Calculated properties

r2SCAN meta-GGA run on high-temperature hexagonal Al2BaO4 (remark: has imaginary modes) finished: wavenumber of the most imaginary phonon mode = -62 cm^-1, ω_max = 981 cm^-1, highest Γ-point LO phonon wavenumber = 981 cm^-1